Calculated properties

When molybdenum interstitial migration in diamond (C) (path: the lowest for long-range travel, charge 0) is calculated with PBEsol (remark: the same calculation in r2SCAN missed its lab check), the lowest principal value of the elastic dipole difference, saddle point minus orientation-averaged ground state (positive = expansive) is -23.6 eV, the ΔP2 (ΔP1 ≤ ΔP2 ≤ ΔP3), principal values of the saddle-point elastic dipole minus the orientation-averaged ground-state dipole, positive = expansive is 6.5 eV and the max. principal value of the migration dipole tensor, transition state minus orientational average of the ground state (> 0 for expansion) is 29.3 eV.
We ran HSE06 on an O vacancy near the interface of SiO2 on the polar faces of Al0.25Ga0.75N (5.9 Å into the amorphous SiO2 from interface 1, the metal face, (0001), of Al0.25Ga0.75N against SiO2, total charge 0, reaction: among the atoms of Si-Si + a free H atom, a step that forms Si-H) (remark: one path at one site in one model; the start was held apart, and is no minimum; not checked against measurements) and found that its IS energy w.r.t. neutral site + H atom at infinite separation is 0.12 eV.
When Cu-for-Si substitution at the commensurate tetragonal MoSi2(110)/bcc Ta(110) interface (areal solute density 1/1.06 nm⁻², commensurate 3:7 surface cells, θ = 24.7°, ε(Ta) = 1.4%, -3.1%) is calculated with r²SCAN (remark: not checked against measurements; an idealized interface, with no sites tried inside the Ta; the conductor would break within itself first), the E_seg^FS, substitutional solute from bulk MoSi2 to the MoSi2 fracture surface (negative = bound) is -0.92 eV.
When H interstitial in an amorphous In-Ge mixed oxide (In:Ge = 5:1 by moles of metal) (H sitting 1.49 Å from the Ge it is bonded to, first O neighbour of H at 2.32 Å, defect in the -1 charge state) is calculated with r²SCAN (remark: a learned potential made the glass; this method's wavenumbers just missed their lab check), the highest harmonic wavenumber of H is 2275 cm-1 and the q_Bader(H) is -0.22 e.